- Cu₂Ga₃Sr [Cmcm]: DFT (r2SCAN) energy of formation -0.37 eV per atom
- Au₂GaTi₃ [P4/mmm]: DFT (r2SCAN) log moment slope with log volume 1.16, hydrostatic bulk modulus 139 GPa
- MnNbSi [P6̄2m]: DFT (r2SCAN) interband ε2 (0.5 eV) 70, interband ε2 (0.75 eV) 42, interband ε2 (1 eV) 41, interband ε2 (1.25 eV) 33, interband ε2 (1.5 eV) 24, interband ε2 (2 eV) 22
- La2Ni3GaSn4 [P-4m2]: DFT (r2SCAN) energy of formation -0.56 eV per atom
- Ag₄LaMg₂Sc [R3̄m]: DFT (r2SCAN) permittivity at 633 nm (ε1) -5.2, permittivity at 633 nm (ε2) 13
- Cs2SiH4F2 [C2/m]: DFT (r2SCAN) distance to the next valence band 2.12 eV
- Cs₃ScF₆ (cesium hexafluoroscandate) [P2₁/c]: DFT (r2SCAN) electrons per atom (filled shells, Cs 5p) 5.9, band centre from the valence band top (filled shells, Cs 5p) -4.63 eV, electrons per atom (filled shells, Sc 3d) 1.0, band centre from the valence band top (filled shells, Sc 3d) -1.38 eV, electrons per atom (filled shells, F 2p) 5.7, band centre from the valence band top (filled shells, F 2p) -0.77 eV
- Cu2GeTe2S [Imm2]: hybrid DFT (HSE06) theoretical band gap with spin-orbit coupling 0.00 eV